First-principles data

At the DFT-r2SCAN level, rhombohedral ordered Hf₀.₅Zr₀.₅N(101̄4) in R3̄m shows a surface energy per unit area of 1.6 J m⁻².